First-principles data

Pd diffusion along the coincidence interface between Rh (111) and the Al-terminated (0001) face of α-Al2O3, commensurate 3:1 interface supercell, rotated 30°, Al2O3 strained -2.2%/-2.2% by RPBE (remark: the same calculation in r2SCAN missed its lab check; an idealized interface; the cell's two interfaces act on each other across the thin layer) => activation energy for diffusion along [-101] (including any defect formation energy) 2.30 eV, activation energy for diffusion along [1-21] (including any defect formation energy) 2.30 eV, activation energy in the easiest direction minus the bulk value -1.01 eV, segregation-corrected activation energy difference, Qgb + E_seg − Q_bulk (easiest direction) -1.22 eV
lattice diffusion of Pt in Cu by RPBE (remark: the same calculation in r2SCAN missed its lab check) => diffusion activation energy Q, including any defect formation 2.05 eV
Cu diffusion along the Σ11 (113)[1-10] symmetric tilt grain boundary in fcc Rh by r2SCAN meta-GGA (remark: this method missed its lab check) => activation energy for diffusion along [1-10] (including any defect formation energy) 2.42 eV, activation energy for diffusion along [33-2] (including any defect formation energy) 3.09 eV, activation energy in the easiest direction minus the bulk value -1.02 eV, segregation-corrected activation energy difference, Qgb + E_seg − Q_bulk (easiest direction) -1.15 eV
diffusion of H along the fcc Al Σ5 (310)[001] symmetric tilt GB by DFT (PBEsol) (remark: the same calculation in r2SCAN missed its lab check) => activation energy for diffusion along [001] (including any defect formation energy) 0.17 eV, activation energy for diffusion along [1-30] (including any defect formation energy) 0.23 eV, activation energy in the easiest direction minus the bulk value -0.01 eV, segregation-corrected activation energy difference, Qgb + E_seg − Q_bulk (easiest direction) -0.27 eV